First-principles data

1. an O vacancy in amorphous InGaZnO4 (cooled at 270 K/ps): HSE06 (relaxed in HSE06) + transition-state theory with r²SCAN prefactors (remark: a learned potential made the glass; not checked against measurements) standard deviation over samples of the activation energy of the defect's diffusivity at charge +2, 100 to 400 °C 0.28 eV